According to rev-vdW-DF2, solid Gd(C12H22NO2)3 (C12H22NO2 has SMILES CCC(C=C([O-])C(C)(C)C)=NCCOC) (molecular crystal, space group P-1, Z = 2 in the primitive cell, hypothetical structure based on the Nd analogue) has an average Gd–O bond length of 2.435 angstrom, an average Gd–N bond length of 2.521 angstrom, a shortest nonbonded H...H distance between molecules of 1.89 angstrom, a shortest intermolecular d(C···H) of 2.68 angstrom, a shortest nonbonded C...C distance between molecules of 3.43 angstrom and a shortest intermolecular d(Gd···C) of 4.07 angstrom. At the HSE06 on r2SCAN geometries level, an In atom (bonded to 5 O; to 6 O without the defect; 1.91 Å from the defect) at an O vacancy holding one H (charge -1; as H on metal; the missing O was bonded to 4 In; nearest metals In at 1.7 Å, In at 1.9 Å, In at 2.2 Å, In at 3.1 Å and In at 3.7 Å) in In-Ga-Zn oxide (amorphous, 10:1:1 metal atomic ratio) (remark: such values missed their lab check, which had only other elements; a learned potential made the glass; it may ionize in a larger cell; metals trap two of the electrons, and in HSE06 such forms are almost never as stable as charge +1) shows a QCC C_Q for In-115 of -259 MHz. According to DFT (r2SCAN), O vacancy with added H near the amorphous Al$_2$O$_3$/amorphous InGaZnO$_4$ interface (distance from interface 1 into the amorphous InGaZnO$_4$: 6.4 Å) (remark: one site in one model; the defect moves or rebonds away from this site; a lower structure may be missing; the passivant doesn't stay bonded at the defect; includes a wider rearrangement of the stack; not checked against measurements) has a dissociation energy for release of a free H atom, E$_F$ = E$_{VBM}$ of a-InGaZnO$_4$ of 4.47 eV, an energy gain on capture of a free H atom (positive if bound), Fermi level at the centre of the a-InGaZnO$_4$ gap of 3.71 eV and a binding energy of H relative to a free H atom (positive if bound), Fermi level at the CBM of amorphous InGaZnO$_4$ of 2.96 eV. According to r2SCAN+rVV10, the etch step *ZnF + HF(g) → *ZnF-F + H (on 1 O) (HF splitting its H-F bond; once the site has reacted with 1 HF) on bare amorphous InGaZnO4 (at a site with one Zn that starts bonded to F at 1.96, O at 1.96, O at 1.98 and O at 2.04 Å, 1.16 nm² cell) (remark: not checked against measurements; an adsorbed atom ends beneath the surface; one patch of a glass that a learned potential made; other bonds change too; the reference surface relaxed to a lower form) has an energy of the same dissociation (from the separated reactants to its lowest product found, which may be bonded otherwise than in the equation) of -1.40 eV. According to ωB97X-D3(BJ), gaseous Lu(OH)3 (name: trihydroxolutetium) has a zero-point energy of 1.010 eV, a lowest harmonic vibrational frequency of 62 cm-1 and a highest harmonic vibrational frequency of 4030 cm-1. According to detailed balance with unit sticking on r2SCAN+rVV10//rev-vdW-DF2, Cu(iPr-amd) adsorbed on Cu(111) (iPr-amd: N,N'-diisopropylacetamidinate) (remark: the same calculation in rev-vdW-DF2 missed its lab check on binding energies) has a log10(k$_{des}$/s⁻¹) at 200 °C of -17.8, a log10(k$_{des}$/s⁻¹) at 300 °C of -11.3 and a log10(k$_{des}$/s⁻¹) at 400 °C of -6.8. According to hybrid DFT (HSE06), iron replacing silicon (FeSi) in β-trisilicon tetranitride (charge 0, spin 2, about Cs symmetry, nucleus: N with 2 Si at 1.73 to 1.74 Å and 1 Fe at 1.81 Å, 1.81 Å from the atom with the most spin) (remark: the ground state is unsure; the sign means little, as η is near 1) has a quadrupolar coupling constant C$_Q$ for nitrogen-14 of 3.12 MHz and an electric field gradient asymmetry parameter of 0.99. At the RPBE//r2SCAN+rVV10 level, the reaction SiH2CH3* → SiH(CH3)* + H* (decomposition of an adsorbed fragment; the group's H moves to a surface Si atom that is bonded to its site, and its Si atom bonds to a surface Si atom that is bonded to its site) at neighbouring atoms of two dimers in one row (Si-SiH2CH3 and Si-H) on otherwise clean silicon (001)-(2×1) surface (surface supercell of 2.36 nm²) (remark: r2SCAN+rVV10 missed its lab check on barriers; a bare dimer is flat rather than buckled in some state) shows a barrier height of 0.50 eV and a reverse activation energy of 0.47 eV. According to CCSD(T)//ωB97X-D3(BJ), gaseous CH2FCHF (name: 1,2-difluoroethyl radical) (remark: not checked against measurements) has an ionisation energy (vertical) of 9.48 eV, a vertical electron affinity of 0.28 eV, an adiabatic electron affinity EA_ad (anion fragments into a weakly bound complex) of 2.20 eV and a vertical detachment energy of the anion (weakly bound fragments) of 4.25 eV. According to r2SCAN on r2SCAN+rVV10 geometries, one H2 molecule in SiO$_2$ with an amorphous structure (guest in the most stable position of one cell, its centre 3.03 Å from the nearest atom of the empty glass, nearest guest–host pair H–O at 2.74 Å) (remark: not checked against measurements; a learned potential made the glass) has a binding energy of the dissolved species in the host (free gas as zero, negative if bound) of -0.04 eV. At the RPBE level, a single F adatom on Ag(111) (remark: not checked against measurements) shows a ΔE$_{ads}$ from the free atom (negative = exothermic) of -3.369 eV. According to HSE06 on r2SCAN geometries, Zn-doped InAs (F-43m, 5.6×10²⁰ cm⁻³, 3.12% of In sites substituted) (non-SOC calculation, ordered array of charge-neutral dopants, undoped r2SCAN+rVV10 cell parameters) (remark: this method missed its lab check) has a computed band gap change of the undoped host at the same hole concentration in a jellium background of -0.008 eV, an increase in the absorption threshold energy on adding the same number of holes to the undoped host in jellium of 0.382 eV, an optical mass m$_{opt}$ with the acceptors replaced by host atoms and jellium at the same hole count of 0.449 m_e and an unscreened plasma energy E$_p$ of the host crystal with the same hole density compensated by jellium instead of dopant ions of 1.31 eV. At the r2SCAN-D4//ωB97X-D3(BJ) level, the gas-phase dissociative electron attachment e⁻ + AuMe(PH3) → AuMe⁻ + PH3 (remark: not checked against measurements) shows a thermochemical reaction threshold ΔE(0 K) of 0.85 eV. At the DFT (r2SCAN) level, HfBi$_2$ [Pnnm, orthorhombic] (r2SCAN-relaxed structure, c < a < b) (remark: without dispersion, so weakly bound layers or chains may lie too far apart) shows a Fermi velocity averaged over the Fermi surface of 3.98 ×10⁵ m/s. At the ωB97M-V//r2SCAN+rVV10 level, the reaction O-H* + Ru(tmm)(CO)3 → O-Ru(CO)3(tmm·H)* (Ru(tmm)(CO)3 = tricarbonyl(trimethylenemethane)ruthenium) at a full inhibitor layer of pyridine (bound by pyridine + H* → C5H6N*; 1.4 per nm²), less one molecule per cell, on non-crystalline TiO$_2$ with 4.1 surface OH groups per square nanometer (supercell area of 1.46 nm²) (remark: not checked against measurements; one patch of a glass that a learned potential made) shows a transition-state energy relative to the separated reactants of 0.45 eV, a ΔE‡ (from the adsorbed state) of 1.14 eV and an energy change of reaction from isolated reactants to adsorbed products of -0.99 eV. According to harmonic transition-state theory on optB88-vdW//rev-vdW-DF2, the elementary step CH$_2$CCCCH* + O* → CHCCCCH* + OH* on Mo(110) (remark: the same calculation in rev-vdW-DF2 missed its lab check on barriers) has a common logarithm of the rate constant of the forward reaction in s⁻¹ per site, at 200 °C and unit coverages of -3.2, a common logarithm of the rate constant of the forward reaction in s⁻¹ per site, at 300 °C and unit coverages of -0.4, a common logarithm of the rate constant of the forward reaction in s⁻¹ per site, at 400 °C and unit coverages of 1.5 and a log10 of the reverse rate constant in s⁻¹ at 300 °C, per site at unit coverages of 6.2. According to PBE0-D3(BJ)//ωB97X-D3(BJ), the Si⁺ + H + 2e⁻ channel of gas-phase SiH electron ionization (remark: not checked against measurements) has a thermochemical reaction threshold ΔE(0 K) of 11.17 eV. At the a mean-field microkinetic model on optB88-vdW//rev-vdW-DF2 (worse than guessing on published processes) level, thermal ALD of RuAl on Al-terminated RuAl(100) from Ru3(CO)12, then Al(C2H5)3 (doses: 10 Pa for 2 s then 100 Pa for 10 s, with 5 s purges) (remark: this model missed its lab check; growth from the precursor alone may be false; the model has no sink for the precursor's carbon, so any that stays limits growth; no growth of RuAl, with solid Al2O3 favoured; that may be false, as this functional puts deposition too far uphill; the co-reactant alone keeps depositing its own metal) shows a net Al GPC at 300 °C of 0.00 atoms/nm² and a net Ru GPC at 300 °C of 0.00 atoms/nm². According to r2SCAN+SOC + Boltzmann transport with a constant mean free path, MnP-type PtGe [Pnma] (r2SCAN structure, axes b < a < c) (remark: not checked against measurements) has a transverse ordinary magnetoresistance Δρ/ρ$_0$ (three-axis mean, B × mean free path = 100 T·nm) of 1.4 %, a transverse ordinary magnetoresistance Δρ/ρ$_0$ (three-axis mean, B × mean free path = 1000 T·nm) of 40 %, an orbital LMR at B × MFP = 100 T nm (mean of three axes) of 0.38 % and an orbital LMR at B × MFP = 1000 T nm (mean of three axes) of 8.2 %. At the ωB97X-D3(BJ) level, an intermediate of the gas-phase ligand exchange RhCp(CO)2 + AlH3 → RhH(CO)2 + AlH2Cp (singlet state, off-pathway, with both old and new bonds present) shows a ΔS(298 K, 1 bar) relative to separated reactants of -151.0 J/(mol K), a Rh–Al distance for the extra bond between the two reactants of 2.66 angstrom, a bond order (Mayer) of the additional Rh···Al bonding interaction between the reactants of 0.34 and a Hirshfeld partial charge summed over the first reactant's atoms of 0.15 e. At the DFT (r2SCAN) level, the (311) TB in MnP-type NiSi shows a largest interstitial site radius, taken to the nearest atomic centre rather than the atom's surface of 2.14 angstrom. At the HISS level, iridium replacing indium (IrIn) in zinc-blende indium monophosphide (spin state with total moment 2 μB for defect charge 0 and 3 μB for defect charge -1) (remark: the spin is unsure) shows an offset ΔQ of the potential energy curve minima for charge states 0 and -1 of 2.44 amu^½ Å and a largest single-atom relaxation between charge states 0 and -1 of 0.12 angstrom. At the r2SCAN on r2SCAN+rVV10 geometries level, a Ti atom (in C6H18N3Ti; bonded to 3 N, and to 3 O of the surface) of the adsorbed product of the step O-H* + Ti(NMe2)4 → O-Ti(NMe2)3* + HNMe2 on amorphous Ta2O5 with 4.7 OH per nm² (coverage 0.79 per nm²) (remark: one small patch, and a learned potential made the glass; the surface is metastable, as it has a lower form; the product may have lower forms) shows an atoms-in-molecules (AIM) charge on Ti in the ground state of 2.13 e, a QTAIM charge of Ti in the presence of the core hole, including the hole's charge of 1.86 e and a core-hole-induced increase in the adsorbate's Bader electron count (overestimates CT) of 0.29. According to DFT (r2SCAN), tungsten substituted for silicon at the (114)[1-10] symmetrical tilt grain boundary in C11b-structured WSi$_2$ (in place of an silicon atom 0.7 Å from the boundary plane, one antisite atom per 0.82 nm²) (remark: not checked against measurements) has a segregation energy from substitutional solution in the WSi$_2$ bulk (negative when the solute is bound) of -2.56 eV. According to transition-state theory with Eckart tunneling on r2SCAN-D4//ωB97X-D3(BJ), the vapor-phase conversion of Mo(CO)5 into MoHCl(CO)5 via HCl oxidative addition (remark: the same calculation in ωB97M-V missed its lab check on rates; part of the path wasn't followed, so the barrier may be higher; overstated, as the saddle lies below the reactants; may be far slower at low pressure) has a log₁₀[k$_∞$(100 °C)/(cm³ molec⁻¹ s⁻¹)] of -11.6, a log₁₀[k$_∞$(200 °C)/(cm³ molec⁻¹ s⁻¹)] of -11.8, a log₁₀[k$_∞$(300 °C)/(cm³ molec⁻¹ s⁻¹)] of -11.9 and a log₁₀[k$_∞$(400 °C)/(cm³ molec⁻¹ s⁻¹)] of -12.0. According to scalar-relativistic CCSD(T), an isolated pair of neutral Zn and Zr atoms (lowest electronic state found, relative to the separate atoms) (remark: not checked against measurements) has an interaction energy ΔE$_{int}$ at 1.5 Å of 17.07 eV, an interaction energy ΔE$_{int}$ at 1.6 Å of 11.89 eV, an interaction energy ΔE$_{int}$ at 2.2 Å of 1.122 eV, an interaction energy ΔE$_{int}$ at 2.4 Å of 0.409 eV and an interaction energy ΔE$_{int}$ at 2.6 Å of 0.146 eV. At the ωB97M-V//ωB97X-D3(BJ) level, the gas-phase dissociative ionization e⁻ + ReO(NH2) → ReO⁺ + NH2 + 2 e⁻ (remark: not checked against measurements; a ground state's spin is unsure) shows a thermochemical reaction threshold ΔE(0 K) of 12.83 eV. According to DFT (r2SCAN), an In atom (bonded to 5 O; 3.47 Å from the defect) at an O vacancy holding one H (charge +1; as H on metal; the missing O was bonded to 1 In and 2 Zn; nearest metals Zn at 1.8 Å, Zn at 1.9 Å, In at 2.8 Å, Zn at 2.8 Å and Zn at 3.3 Å) in In-Ga-Zn oxide (amorphous, 1:1:2 metal atomic ratio) (remark: such values missed their lab check, which had only other elements; a learned potential made the glass) has a QCC C_Q for In-115 of 306 MHz and a quadrupolar asymmetry parameter η$_Q$ of 0.82. At the PBEsol ΔSCF on r2SCAN+rVV10 geometries level, a Zr atom (bonded to 3 N and 5 C) of intact adsorbed ZrCp(NMe2)3 on clean Rh(111) (surface coverage 1.01 nm⁻²) (remark: its lab check passed, but had no case like this; its calibration, in a metal, may not carry over; less sure for a transition metal in a compound) shows a Zr 3d5/2 binding energy (referenced to the Fermi level, calibrated to one measured line) of 180.33 eV. According to DD-PBE0 on r2SCAN geometries, an excess Co atom in non-crystalline SiO$_2$ (in charge state +1, mean value across supercells) (remark: the same calculation in r2SCAN missed its lab check; a learned potential made the glass) has a barrier for 10 Å migration out of its deepest site of 0.60 eV. At the DFT (PBEsol) level, a 5-atom iridium cluster supported on the bare (10-10) surface of wurtzite ZnO (non-reacted adsorption configuration) (remark: the same calculation in r2SCAN+rVV10 missed its lab check; a larger cell may hold a lower, longer shape; rests on an intact structure that is metastable against reacting with the surface; the flat form isn't level) shows an energy of the heaped or upright form less the flat-lying form of 0.31 eV. At the PBEsol ΔSCF on r2SCAN+rVV10 geometries level, an S atom (bonded to 4 W of the surface) of reacted H2S (split into S (on W) and 2 × H (on W)) on clean W(110) (surface coverage 0.88 nm⁻²) (remark: not checked against measurements; other products may be lower) shows a ΔE$_B$(S 2p3/2) relative to S bound to 2 H in H$_2$S(g), with the adsorbate-free work function φ added to the Fermi-referenced E$_B$ of -3.26 eV.